| crystal | symmetry | case | method | remark | result |
|---|---|---|---|---|---|
| ordered Mg₀.₇₅Cd₀.₂₅Te | P-43m | Pd at the Cd position, ordered alloy | r2SCAN+rVV10 | this charge state isn't settled | nearest-neighbour Pd–Te distance, charge state 0 2.68 Å; off-centre displacement of the Pd atom at charge 0 0.22 Å |
| Bi1 Sb1 Te3 | P2/m | Pd at the Bi position, ordered alloy | DD-RSH-CAM | - | nearest-neighbour Pd–Te distance, charge state -3 2.62 Å; off-centre displacement of the Pd atom at charge -3 1.71 Å |